Calculations on germanium replacing aluminum (site 4 of 4) in ordered Ga0.5Al0.5As0.125Sb0.875 (Cm, #8) (1/12 substitution) with DFT-HSE06 (remark: doubtful: it includes the strain energy of another functional's geometry) yield a substitutional energy of 1.68 eV. Calculations on ZrPt2Si2 (P4/nmm, #129) with DFT-PBEsol yield a lattice parameter a of 3.880 Å and a c-axis length of 10.58 Å. Calculations on the (10-10) surface of Ti6CoSe2 (P-62m) (5.9 Å film) with DFT-PBEsol yield a DOS within ~0.2 eV of E_F of 1.391 states/eV per atom. Calculations on a neutral La vacancy in LaIrIn4 (Pmma) (24-atom cell, from the pure elements) with DFT-PBEsol yield a formation energy E_f of 2.74 eV.